r²SCAN gives PtCoSi4 [P4/mmm] (at a pressure of 6 GPa) an ab-plane electron-phonon resistivity at 300 K of 12.64 μΩ·cm, a phonon contribution to the c-axis resistivity at 300 K of 17.08 μΩ·cm, an e-ph coupling constant of 0.353 and a mean free path of electrons at 300 K of 12.63 nm.

r²SCAN predicts that Hf2CCd [R3m] (on the lattice of Hf2CSn) has an ab-plane electron-phonon resistivity at 300 K of 26.18 μΩ·cm, a phonon contribution to the c-axis resistivity at 300 K of 88.86 μΩ·cm, an e-ph coupling constant of 0.473 and a mean free path of electrons at 300 K of 4.905 nm.

r²SCAN gives LiRh2Si2 [P4/mbm] (remark: doubtful) an ab-plane electron-phonon resistivity at 300 K of 24.02 μΩ·cm, a phonon contribution to the c-axis resistivity at 300 K of 24.80 μΩ·cm and an e-ph coupling constant of 0.361.

PBEsol predicts that La2C [P-3m1] (same cell size and shape as Y2C) has an ab-plane electron-phonon resistivity at 300 K of 64.87 μΩ·cm, a phonon contribution to the c-axis resistivity at 300 K of 49.70 μΩ·cm, an e-ph coupling constant of 0.493 and a mean free path of electrons at 300 K of 4.298 nm.